Computed values

1. initially bare Si(111), with adatoms and rest atoms (2×2), after adsorbing 1.3 Cl per nm², 1.53 nm² cell: r²SCAN+rVV10 (remark: from a provisional projection) mean ICOHP per Cl–Si bond, added Cl with 1 Si neighbours -6.74 eV, mean ICOBI per Cl–Si bond, added Cl with 1 Si neighbours 0.86